Calculated properties

LAK on r2SCAN geometries run on amorphous GaZnO_x (Ga/Zn = 1/1), O atom (bonded to 2 Ga and 2 Zn; 3.10 Å from the defect) at an O vacancy holding two H (charge +2; as one H on metal and a hydroxyl; the missing O was bonded to 2 Ga and 1 Zn; nearest metals Ga at 1.7 Å, Ga at 1.9 Å, Zn at 2.3 Å, Zn at 2.7 Å and Ga at 3.4 Å) (remark: such values missed their lab check; a learned potential made the glass; the sign means little, as η is near 1) finished: ¹⁷O quadrupole coupling constant (C_Q) = -2.68 MHz
LAK on r2SCAN geometries run on amorphous GaZnO_x (Ga/Zn = 5/1), O atom (bonded to 3 Ga at 1.81 to 2.03 Å), quenched, defect-free, sample ID 4 (remark: such values missed their lab check; a learned potential made the glass) finished: ¹⁷O quadrupole coupling constant (C_Q) = 4.91 MHz
r2SCAN run on amorphous phase of In-Ga-Zn-O with 3:1:1 cation stoichiometry, O atom (bonded to 2 In and 1 Ga; 2.01 Å from the defect) at interstitial H (charge -1; as a hydroxyl; nearest metals Ga at 2.5 Å, In at 2.6 Å, In at 2.7 Å, Zn at 2.8 Å and In at 2.8 Å) (remark: such values missed their lab check; a learned potential made the glass; it may ionize in a larger cell; metals trap two of the electrons, and in HSE06 such forms are almost never as stable as charge +1) finished: ¹⁷O quadrupole coupling constant (C_Q) = 4.31 MHz, quadrupolar asymmetry parameter ηQ = 0.21
r2SCAN run on amorphous phase of In-Ga-Zn-O with 1:3:6 cation stoichiometry, O atom (bonded to 1 In, 2 Ga and 1 Zn; 3.11 Å from the defect) at an O vacancy (charge 0; the missing O was bonded to 2 Ga and 1 Zn; nearest metals Ga at 1.5 Å, Ga at 1.6 Å, Zn at 2.4 Å, Ga at 3.3 Å and Zn at 3.5 Å) (remark: such values missed their lab check; a learned potential made the glass) finished: ¹⁷O quadrupole coupling constant (C_Q) = -2.76 MHz, quadrupolar asymmetry parameter ηQ = 0.70
LAK on r2SCAN geometries run on amorphous In-Ga-Zn oxide (In:Ga:Zn = 10:1:1), O atom (bonded to 2 In and 1 Ga; 2.94 Å from the defect) at interstitial H (charge -1; as a hydroxyl; nearest metals Ga at 2.7 Å, Zn at 2.7 Å, In at 2.8 Å, In at 3.0 Å and In at 3.2 Å) (remark: such values missed their lab check; a learned potential made the glass; it may ionize in a larger cell; metals trap two of the electrons, and in HSE06 such forms are almost never as stable as charge +1; includes a lasting rearrangement of the glass) finished: ¹⁷O quadrupole coupling constant (C_Q) = 4.89 MHz
HSE06 on r2SCAN geometries run on amorphous InZnO_x (In/Zn = 1/5), O atom (bonded to 1 In and 3 Zn; 3.69 Å from the defect) at two interstitial H from a split H2 (charge 0; as one H on metal and a hydroxyl; the metals nearest to either H are Zn at 1.6 Å, Zn at 2.4 Å, Zn at 2.5 Å, In at 2.6 Å and In at 2.7 Å) (remark: such values missed their lab check; a learned potential made the glass; includes a lasting rearrangement of the glass) finished: ¹⁷O quadrupole coupling constant (C_Q) = 4.29 MHz
LAK on r2SCAN geometries run on amorphous In-Ga-Zn oxide (In:Ga:Zn = 3:2:1), O atom (bonded to 3 In and 1 Ga; 3.19 Å from the defect) at an O vacancy holding one H (charge -1; as H on metal; the missing O was bonded to 1 In, 1 Ga and 1 Zn; nearest metals Zn at 1.9 Å, Ga at 1.9 Å, In at 2.2 Å, Ga at 3.2 Å and In at 3.7 Å) (remark: such values missed their lab check; a learned potential made the glass; metals trap two of the electrons, and in HSE06 such forms are almost never as stable as charge +1; the sign means little, as η is near 1) finished: ¹⁷O quadrupole coupling constant (C_Q) = -3.00 MHz
r2SCAN run on amorphous Ga-Zn oxide (Ga:Zn = 1:5), O atom (bonded to 4 Zn; 3.38 Å from the defect) at an O vacancy (charge 0; the missing O was bonded to 1 Ga and 3 Zn; nearest metals Zn at 1.4 Å, Zn at 1.8 Å, Zn at 1.9 Å, Ga at 3.0 Å and Zn at 3.4 Å) (remark: such values missed their lab check; a learned potential made the glass; includes a lasting rearrangement of the glass) finished: ¹⁷O quadrupole coupling constant (C_Q) = -1.75 MHz, quadrupolar asymmetry parameter ηQ = 0.50
LAK on r2SCAN geometries run on amorphous InGaO_x (In/Ga = 1/5), O atom (bonded to 3 Ga at 1.85 to 1.90 Å) (the highest in coupling of 3 such), quenched, defect-free, sample ID 7 (remark: such values missed their lab check; a learned potential made the glass) finished: ¹⁷O quadrupole coupling constant (C_Q) = 5.81 MHz
LAK on r2SCAN geometries run on amorphous In-Ga oxide (In:Ga = 1:2), O atom (bonded to 3 Ga; 3.82 Å from the defect) at interstitial H (charge +1; as a hydroxyl; nearest metals Ga at 2.4 Å, Ga at 2.4 Å, Ga at 3.0 Å, Ga at 3.1 Å and In at 3.4 Å) (remark: such values missed their lab check; a learned potential made the glass) finished: ¹⁷O quadrupole coupling constant (C_Q) = 5.71 MHz
LAK on r2SCAN geometries run on amorphous GaZnO_x (Ga/Zn = 2/1), O atom (bonded to 1 Ga and 2 Zn; 3.16 Å from the defect) at an O vacancy (charge +2; the missing O was bonded to 3 Ga; nearest metals Ga at 1.9 Å, Ga at 1.9 Å, Ga at 2.1 Å, Ga at 3.2 Å and Zn at 3.5 Å) (remark: such values missed their lab check; a learned potential made the glass; includes a lasting rearrangement of the glass) finished: ¹⁷O quadrupole coupling constant (C_Q) = 5.11 MHz
LAK on r2SCAN geometries run on amorphous In-Ga-Zn oxide (In:Ga:Zn = 1:1:4), O atom (bonded to 1 Ga and 3 Zn; to 1 Ga and 2 Zn without the defect; 3.44 Å from the defect) at interstitial H (charge +1; as a hydroxyl; nearest metals Zn at 2.4 Å, Zn at 2.4 Å, Zn at 2.5 Å, Zn at 2.7 Å and In at 2.7 Å) (remark: such values missed their lab check; a learned potential made the glass) finished: ¹⁷O quadrupole coupling constant (C_Q) = 1.60 MHz
r2SCAN run on glassy InGaZnO₄, O atom (bonded to 3 Ga; 2.99 Å from the defect) at an O vacancy with one H 4.2 Å away (charge -1; as H on metal; the missing O was bonded to 2 In, 1 Ga and 1 Zn; the metals nearest to the vacant site are In at 1.6 Å, In at 2.0 Å, Zn at 2.2 Å, Ga at 3.3 Å and Ga at 3.4 Å) (remark: such values missed their lab check; a learned potential made the glass; metals trap two of the electrons, and in HSE06 such forms are almost never as stable as charge +1) finished: ¹⁷O quadrupole coupling constant (C_Q) = 5.78 MHz, quadrupolar asymmetry parameter ηQ = 0.33
HSE06 on r2SCAN geometries run on amorphous GaZnO_x (Ga/Zn = 1/2), O atom (neighbours Ga at 1.89 Å (which has 5 O), Ga at 1.93 Å (5 O), Zn at 1.95 Å (4 O), Zn at 2.38 Å (4 O); 3.98 Å from the defect) at an O vacancy holding two H (charge 0; as two H on metals; the missing O was bonded to 2 Ga and 1 Zn; nearest metals Zn at 1.7 Å, Ga at 2.3 Å, Ga at 2.3 Å, Zn at 3.4 Å and Ga at 3.4 Å) (remark: such values missed their lab check; a learned potential made the glass) finished: ¹⁷O quadrupole coupling constant (C_Q) = 3.88 MHz, quadrupolar asymmetry parameter ηQ = 0.42
LAK on r2SCAN geometries run on amorphous phase of In-Ga-Zn-O with 1:4:1 cation stoichiometry, O atom (neighbours Ga at 1.87 Å (which has 4 O), In at 2.11 Å (5 O), In at 2.22 Å (5 O); 2.62 Å from the defect) at an O vacancy holding one H (charge +1; as H on metal; the missing O was bonded to 1 In and 2 Ga; nearest metals Ga at 1.8 Å, Ga at 1.9 Å, In at 2.4 Å, Ga at 3.2 Å and Ga at 3.5 Å) (remark: such values missed their lab check; a learned potential made the glass; the sign means little, as η is near 1) finished: ¹⁷O quadrupole coupling constant (C_Q) = 5.11 MHz, quadrupolar asymmetry parameter ηQ = 0.93
LAK on r2SCAN geometries run on amorphous phase of In-Ga-Zn-O with 5:1:6 cation stoichiometry, O atom (bonded to 1 In and 3 Zn; 3.14 Å from the defect) (the higher in coupling of 2 such) at an O vacancy (charge 0; the missing O was bonded to 1 In, 1 Ga and 2 Zn; nearest metals Ga at 1.4 Å, Zn at 1.6 Å, Zn at 1.7 Å, In at 2.7 Å and Zn at 3.3 Å) (remark: such values missed their lab check; a learned potential made the glass; the sign means little, as η is near 1) finished: ¹⁷O quadrupole coupling constant (C_Q) = 1.22 MHz
LAK on r2SCAN geometries run on glassy Ga₂O₃, O atom (bonded to 3 Ga; 2.76 Å from the defect) at interstitial H (charge -1; as H on metal; nearest metals Ga at 1.5 Å, Ga at 2.5 Å, Ga at 2.8 Å, Ga at 3.2 Å and Ga at 3.4 Å) (remark: such values missed their lab check; a learned potential made the glass; usually not the lowest form at this charge) finished: ¹⁷O quadrupole coupling constant (C_Q) = 6.46 MHz
LAK on r2SCAN geometries run on amorphous In-Ga-Zn oxide (In:Ga:Zn = 2:1:3), O atom (bonded to 1 In, 1 Ga and 2 Zn; 3.24 Å from the defect) at an O vacancy (charge 0; the missing O was bonded to 2 In and 1 Zn; nearest metals In at 1.7 Å, In at 2.2 Å, Zn at 2.4 Å, In at 3.0 Å and In at 3.1 Å) (remark: such values missed their lab check; a learned potential made the glass; the sign means little, as η is near 1) finished: ¹⁷O quadrupole coupling constant (C_Q) = -2.02 MHz
r2SCAN run on amorphous phase of In-Ga-Zn-O with 4:1:1 cation stoichiometry, O atom (bonded to 3 In and 1 Zn; 3.79 Å from the defect) at interstitial H (charge +1; as a hydroxyl; nearest metals Zn at 2.4 Å, Zn at 2.5 Å, In at 2.6 Å, Ga at 2.6 Å and Ga at 2.8 Å) (remark: such values missed their lab check; a learned potential made the glass) finished: ¹⁷O quadrupole coupling constant (C_Q) = 3.06 MHz, quadrupolar asymmetry parameter ηQ = 0.60
HSE06 on r2SCAN geometries run on amorphous InZnO_x (In/Zn = 2/1), O atom (bonded to 4 In; 3.55 Å from the defect) at interstitial H (charge -1; as a hydroxyl; nearest metals Zn at 2.4 Å, In at 2.6 Å, In at 2.7 Å, Zn at 2.8 Å and In at 2.9 Å) (remark: such values missed their lab check; a learned potential made the glass; it may ionize in a larger cell; metals trap two of the electrons, and in HSE06 such forms are almost never as stable as charge +1; includes a lasting rearrangement of the glass; the sign means little, as η is near 1) finished: ¹⁷O quadrupole coupling constant (C_Q) = 2.41 MHz
HSE06 on r2SCAN geometries run on amorphous phase of In-Ga-Zn-O with 2:3:1 cation stoichiometry, O atom (neighbours Ga at 1.82 Å (which has 4 O), In at 2.06 Å (6 O), In at 2.20 Å (4 O); 2.41 Å from the defect) at an O vacancy with one H 2.6 Å away (charge -1; as H on metal; the missing O was bonded to 3 In; the metals nearest to the vacant site are In at 1.5 Å, In at 2.0 Å, In at 2.3 Å, Ga at 3.1 Å and Zn at 3.2 Å) (remark: such values missed their lab check; a learned potential made the glass; metals trap two of the electrons, and in HSE06 such forms are almost never as stable as charge +1) finished: ¹⁷O quadrupole coupling constant (C_Q) = 4.69 MHz, quadrupolar asymmetry parameter ηQ = 0.52
r2SCAN with semicore states run on amorphous phase of In-Ga-Zn-O with 1:3:2 cation stoichiometry, O atom (bonded to 2 In and 2 Ga at 1.86 to 2.38 Å), quenched, defect-free, sample ID 8 (remark: such values missed their lab check; a learned potential made the glass) finished: ¹⁷O quadrupole coupling constant (C_Q) = 3.73 MHz
r2SCAN run on amorphous InGaO_x (In/Ga = 2/1), O atom (bonded to 3 In; 3.92 Å from the defect) at an O vacancy holding one H (charge +1; as H on metal; the missing O was bonded to 2 In and 1 Ga; nearest metals Ga at 1.9 Å, In at 2.3 Å, In at 2.6 Å, In at 3.2 Å and In at 3.4 Å) (remark: such values missed their lab check; a learned potential made the glass) finished: ¹⁷O quadrupole coupling constant (C_Q) = 5.79 MHz, quadrupolar asymmetry parameter ηQ = 0.37
LAK on r2SCAN geometries run on amorphous In-Zn oxide (In:Zn = 1:2), O atom (bonded to 3 In and 1 Zn at 1.95 to 2.59 Å), defect-free, quenched sample 4 (remark: such values missed their lab check; a learned potential made the glass) finished: ¹⁷O quadrupole coupling constant (C_Q) = 3.74 MHz